Simulation summary

[v2-sregTM] ZrNiCu4 in F-43m: DOS near E_F (about ±0.4 eV) = 0.486 states/eV per atom